First-principles data

a SrFeB(100) slab (P4/nmm) (t_film = 5.5 Å) was studied in HSEsol (remark: doubtful), where its work function equals 3.03 eV.
a LaPt₄Zn₂Al(10-10) slab (R-3m) (t_film = 6.2 Å) was studied in GGA-PBEsol, where its work function equals 4.16 eV.